r²SCAN gives Sn2(PO4)Cl [Ama2] a position of the strongest Raman peak of 60 cm^-1, an integrated intensity of the strongest Raman line as a percentage of the total of 44, a scattering efficiency of the strongest Raman-active phonon of 650 ×10⁻⁹ per cm per sr, a summed Raman efficiency ΣS_i (all peaks) of 1500 ×10⁻⁹ per cm per sr and a mean optical dielectric constant of 4.10. r²SCAN gives AgZnAsS3 [Cc] a position of the strongest Raman peak of 372 cm^-1, an integrated intensity of the strongest Raman line as a percentage of the total of 21, a scattering efficiency of the strongest Raman-active phonon of 3000 ×10⁻⁹ per cm per sr, a summed Raman efficiency ΣS_i (all peaks) of 14000 ×10⁻⁹ per cm per sr and a mean optical dielectric constant of 7.36. r²SCAN gives BaZn2Si2O7 [Cmcm] a position of the strongest Raman peak of 957 cm^-1, an integrated intensity of the strongest Raman line as a percentage of the total of 22, a scattering efficiency of the strongest Raman-active phonon of 20 ×10⁻⁹ per cm per sr, a summed Raman efficiency ΣS_i (all peaks) of 92 ×10⁻⁹ per cm per sr and a mean optical dielectric constant of 2.88. r2SCAN+rVV10 and r2SCAN gives ordered SnSe0.5S0.5 [Pmn21] a position of the strongest Raman peak of 148 cm^-1, an integrated intensity of the strongest Raman line as a percentage of the total of 20, a scattering efficiency of the strongest Raman-active phonon of 22000 ×10⁻⁹ per cm per sr, a summed Raman efficiency ΣS_i (all peaks) of 110000 ×10⁻⁹ per cm per sr and a mean optical dielectric constant of 13.76. r2SCAN+rVV10 and r2SCAN predicts that La3CuSiSe7 [P63] has a position of the strongest Raman peak of 224 cm^-1, an integrated intensity of the strongest Raman line as a percentage of the total of 34, a scattering efficiency of the strongest Raman-active phonon of 940 ×10⁻⁹ per cm per sr, a summed Raman efficiency ΣS_i (all peaks) of 2800 ×10⁻⁹ per cm per sr and a mean optical dielectric constant of 7.57. r²SCAN predicts that cation-ordered orthorhombic ZnTiN2 has a position of the strongest Raman peak of 619 cm^-1, an integrated intensity of the strongest Raman line as a percentage of the total of 29, a scattering efficiency of the strongest Raman-active phonon of 810 ×10⁻⁹ per cm per sr, a summed Raman efficiency ΣS_i (all peaks) of 2700 ×10⁻⁹ per cm per sr and a mean optical dielectric constant of 7.25. r2SCAN+rVV10 and r2SCAN gives ZnGaAlTe2Se2 [P1] a position of the strongest Raman peak of 123 cm^-1, an integrated intensity of the strongest Raman line as a percentage of the total of 56, a scattering efficiency of the strongest Raman-active phonon of 4400 ×10⁻⁹ per cm per sr, a summed Raman efficiency ΣS_i (all peaks) of 7900 ×10⁻⁹ per cm per sr and a mean optical dielectric constant of 7.26. r²SCAN predicts that Tl2SeO4 [Pnma] has a position of the strongest Raman peak of 818 cm^-1, an integrated intensity of the strongest Raman line as a percentage of the total of 36, a scattering efficiency of the strongest Raman-active phonon of 420 ×10⁻⁹ per cm per sr, a summed Raman efficiency ΣS_i (all peaks) of 1200 ×10⁻⁹ per cm per sr and a mean optical dielectric constant of 3.78. r²SCAN predicts that Ba2La2ZnW2O12 [R-3] has a position of the strongest Raman peak of 837 cm^-1, an integrated intensity of the strongest Raman line as a percentage of the total of 24, a scattering efficiency of the strongest Raman-active phonon of 300 ×10⁻⁹ per cm per sr, a summed Raman efficiency ΣS_i (all peaks) of 1300 ×10⁻⁹ per cm per sr and a mean optical dielectric constant of 4.59. r2SCAN+rVV10 and r2SCAN gives Ba2MgBi2 [Cmc21] a position of the strongest Raman peak of 93 cm^-1, an integrated intensity of the strongest Raman line as a percentage of the total of 17, a scattering efficiency of the strongest Raman-active phonon of 1600 ×10⁻⁹ per cm per sr, a summed Raman efficiency ΣS_i (all peaks) of 9500 ×10⁻⁹ per cm per sr and a mean optical dielectric constant of 10.08. r²SCAN predicts that Be4Te3Se [P-4m2] has a position of the strongest Raman peak of 470 cm^-1, an integrated intensity of the strongest Raman line as a percentage of the total of 49, a scattering efficiency of the strongest Raman-active phonon of 360 ×10⁻⁹ per cm per sr, a summed Raman efficiency ΣS_i (all peaks) of 730 ×10⁻⁹ per cm per sr and a mean optical dielectric constant of 6.60. r2SCAN+rVV10 and r2SCAN predicts that In7S10 [R32] has a position of the strongest Raman peak of 229 cm^-1, an integrated intensity of the strongest Raman line as a percentage of the total of 15, a scattering efficiency of the strongest Raman-active phonon of 740 ×10⁻⁹ per cm per sr, a summed Raman efficiency ΣS_i (all peaks) of 4800 ×10⁻⁹ per cm per sr and a mean optical dielectric constant of 5.43.